DFT results

| crystal | symmetry | system | theory | result |
|---|---|---|---|---|
| Hf5Zr3Si8 | C2 | - | PBE | density ρ 8.334 g/cm3; nearest-neighbor distance averaged over all atoms 2.579 angstrom; cell length a 8.376 angstrom; lattice parameter b 9.884 angstrom; lattice parameter c 7.482 angstrom; conventional unit cell angle β 116.5 degrees |
| Sr₂ZrTiO₆ | P4mm, tetragonal | - | SevenNet-0 (machine-learned potential) | E_f -3.2 eV atom⁻¹ |
| WTiO₄ | Cm, monoclinic | Nb_W defect (site 1 of 2), 25% Nb doping | PBEsol | density of states within about 0.4 eV of the Fermi energy 0.267 states/eV per atom |
| Y₃ScO₆ | R3, rhombohedral | Hf_Y defect (site 2 of 3), 1/9 substitution | PBE | cell length a 5.670 angstrom; lattice parameter c 14.92 angstrom; mean dopant-site bond length (CN = 6) 2.147 angstrom; ΔV/V (per-atom volumes) -0.899 % |
| Sc₄AlN₅ | C2/m, monoclinic | (100)-oriented surface, d_slab = 13.6 Å | LDA | WF 3.4 eV |
| parascandolaite (potassium magnesium trifluoride) | - | - | HSE06@PBE | calculated largest Eg near the Fermi energy 9.535 eV; calculated ε(lowest unoccupied) − ε(highest occupied) 9.535 eV |
| orthorhombic AIS | - | (010)-oriented surface, d_slab = 8.2 Å | r2SCAN | E_surf 0.4 J/m^2 |
| Ta₂Se₅ | Pmmn, orthorhombic | isolated sheet, layer count 2 | PBE+D3(BJ) | nearest-neighbor distance averaged over all atoms 2.391 angstrom; thickness t measured between outermost atomic centres 11.93 angstrom; mean layer spacing 6.198 angstrom |